MnFeCoSi (F-43m) was studied in r²SCAN, where its elastic constant (C11) equals 352 GPa, its elastic constant (C12) equals 181 GPa and its elastic constant (C44) equals 178 GPa. Within r²SCAN+rVV10, Ag2ZnSiTe4 (I-4) is found to have an electron effective mass of 0.15 m_e. BaLa2CoO5 (Immm) was studied in r²SCAN+U, where its field gradient Vzz (Ba) equals 8.01 ×10²¹ V/m², its field gradient's asymmetry (Ba) equals 0.82, its quadrupole coupling size (Ba) equals 45.7 MHz, its highest NQR line (Ba) equals 25.3 MHz, its field gradient Vzz (La) equals -10.9 ×10²¹ V/m² and its field gradient's asymmetry (La) equals 0.54. Mg2HgZnSe4 (I-42m) was studied in r²SCAN+rVV10, where its electrons per atom (filled shells, Hg 5d) equals 10, its band centre from the valence band top (filled shells, Hg 5d) equals -6.04 eV, its electrons per atom (filled shells, Zn 3d) equals 10, its band centre from the valence band top (filled shells, Zn 3d) equals -6.02 eV, its electrons per atom (filled shells, Se 4p) equals 5.2 and its band centre from the valence band top (filled shells, Se 4p) equals -1.89 eV. Co2NiGe (P4/mmm) was studied in r²SCAN, where its absorption of a small sphere in water (400 to 700 nm) equals 12 μm²/μm³ and its absorption of a small sphere in water (700 to 1350 nm) equals 3.1 μm²/μm³. V2WSe4S2 (P3m1) was studied in r²SCAN+rVV10, where its effective density of valence states at 300 K equals 2.3e+19 per cm³, its distance to the next valence band of its spin equals 0.27 eV and its distance to the valence top of the other spin equals 0.05 eV. Y3Ru3Ge2Si (P-62m) was studied in r²SCAN, where its plasma frequency equals 3.01 eV, its rms Fermi velocity equals 4.85 ×10⁵ m/s, its resistivity times mean free path equals 27.2 ×10⁻¹⁶ Ω m², its lowest plasma frequency equals 1.00 eV, its highest plasma frequency equals 5.02 eV and its resistivity times mean free path along best axis equals 9.94 ×10⁻¹⁶ Ω m². Y4PSe3 (I4/mmm) was studied in r²SCAN, where its bulk modulus equals 84 GPa.